First-principles data

At the HSE06 level, oxygen vacancy with incorporated fluorine near the interface between amorphous Hf<sub>0.5</sub>Zr<sub>0.5</sub>O<sub>2</sub> and the amorphous SiO<sub>2</sub> beneath it (at a depth of 1.2 Å in amorphous Hf<sub>0.5</sub>Zr<sub>0.5</sub>O<sub>2</sub> from interface 1) (remark: one site in one model; shallow levels aren't counted) shows a most stable charge state over the full E<sub>F</sub> range of the a-Hf<sub>0.5</sub>Zr<sub>0.5</sub>O<sub>2</sub> bandgap of 1 e.